compound & system & method & remark & optical (+1 → +2) transition level above the o-Hf0.5Zr0.5O2 VBM [eV] & Franck-Condon shift in the final state of the +1 → +2 charge transition [eV] & configuration-coordinate difference ΔQ between the +2 and +1 charge states [amu^½ Å] \\
\hline
an O vacancy near the interface of orthorhombic Hf0.5Zr0.5O2(100) on amorphous Al2O3 & 0.7 Å into the amorphous Al2O3 from interface 1, at a site bonded to 2 Al + 1 Hf & DFT-HSE06 & one site in one model; a lower structure may be missing; this method missed its lab check & 2.82 & 1.59 & 3.5 \\